DFT results

When the titanium tantalum oxide TiTaO4 (space group P-421m, No. 113) (temperature: 300) is calculated with r²SCAN+U, the share of the heat-carrying phonons' scattering that is by four-phonon collisions at 300 K by the Boltzmann equation in r2SCAN+U is 7.5 % and the free path beyond which half of the heat is carried at 300 K by the Boltzmann equation in r2SCAN+U is 38.6 nm.
When Ba5Zr2Ti2WN10 (space group P4) is calculated with r²SCAN+rVV10, the shear modulus is 31 GPa and the Young's modulus is 84 GPa.
When the (100) surface of Ag-Zn compound AgZn3 (space group Pmm2, No. 25) is calculated with r²SCAN, the work function is 4.27 eV.
When the magnesium iridium phosphide MgIr2P2 (space group P3221, No. 154) is calculated with GGA-PBEsol, the shear modulus is 22 GPa and the Young's modulus is 62 GPa.
When Pb2TiPoO6 (space group R3m, No. 160) is calculated with HSE, the magnetic moment is 0.00 μB/atom.
When SrTe3O8 (space group P42/m, No. 84) is calculated with DD-r²SCANH with spin-orbit coupling, the computed band gap is 4.47 eV.
We ran r²SCAN on 3C-SiC (temperature: 300, carriers: electrons, doping: 19) and found that its longitudinal modulus, as AMSET was given it is 498 GPa.
When the nickel copper germanide Ni3CuGe6 (space group I4/mmm, No. 139) is calculated with r²SCAN, Reuss's bound at 300 K, the Reuss bulk modulus at 300 K by r2SCAN is 111.7 GPa.
When MgCd2PI3 (space group Pm) is calculated with DD-RSH-CAM with spin-orbit coupling, the computed band gap is 3.12 eV.
We ran r²SCAN on the Ti-Pt-Zn compound TiPt5Zn2 (space group P4/mmm, No. 123) and found that its shear modulus is 89 GPa and its Young's modulus is 235 GPa.
We ran r²SCAN on BaAgCuSiTe4 (space group I-4, No. 82) and found that its computed band gap is 0.77 eV.
We ran r²SCAN on a (102)-oriented Ag2ZnSiTe4 surface (space group I-42m, No. 121) and found that its surface energy is 0.28 J/m2.
When the gallium aluminum nitride GaAlN2 (space group Pmn21, No. 31) is calculated with r²SCAN+rVV10, the volume is 10.8 Å³/atom.
We ran r²SCAN+rVV10 on K2Cd2W2Te4Br3Cl3 (space group P-1, No. 2) and found that its formation energy is -1.01 eV/atom.
We ran r²SCAN+D4 on ScSb3Te6 (space group R-3m, No. 166) and found that its magnetic moment is 0.00 μB/atom.
We ran r²SCAN on the (0001) surface of Cs-Pt-Bi compound Cs6PtBi2 (space group R-3m, No. 166) and found that its work function is 1.69 eV.
We ran HSE on Sc6SeO12 (space group R-3, No. 148) and found that its lattice thermal conductivity along a at 300 K by the Boltzmann equation in HSE06 is 5.45 W/(m K), its lattice thermal conductivity along b at 300 K by the Boltzmann equation in HSE06 is 5.45 W/(m K), its lattice thermal conductivity along c at 300 K by the Boltzmann equation in HSE06 is 6.85 W/(m K), its free path beyond which half of the heat is carried at 300 K by the Boltzmann equation in HSE06 is 29.4 nm, its mean lattice thermal conductivity with one isotope of each element at 300 K by the Boltzmann equation in HSE06 is 5.93 W/(m K) and its share of the heat-carrying phonons' scattering that is by four-phonon collisions at 300 K by the Boltzmann equation in HSE06 is 15.0 %.
We ran r²SCAN on Mg4Ti2Ta3N9 (space group C2/m) and found that its least plasma energy over polarisations is 2.66 eV, its ratio of the second-greatest to the greatest of the three principal plasma energies is 0.65, its share of sunlight that a flat surface absorbs is 54 %, its transmittance of daylight through a film 200 nm thick is 5 %, its plasmonic quality −ε1/ε2 at 555 nm is 0.00 and its reflectance at 555 nm is 12 %.
When the tantalum telluride Ta3Te4 (space group P63/m, No. 176) is calculated with r²SCAN+rVV10, the volume is 25.7 Å³/atom.
When Fe2Ga5Al (space group P21) is calculated with r²SCAN, the largest atomic moment is 0.15 μB and the magnetisation is 0.00 T.
When InSbS (space group C2/m, No. 12) is calculated with r²SCAN+rVV10, the formation energy is -0.43 eV/atom.
We ran r²SCANh on Sn4O7 (space group P42/m) and found that its magnetic moment is 0.00 μB/atom.
We ran r²SCAN on the tantalum zinc gallium germanide Ta2Zn3Ga14Ge (space group R-3m, No. 166) and found that its formation energy is 0.07 eV/atom.
When the nickel gallium germanide Ni3Ga2Ge (space group P-6m2, No. 187) is calculated with r²SCAN, the density is 7.77 g/cm³, the cohesive energy is 4.29 eV/atom and the states at Fermi level is 0.498 per eV per atom.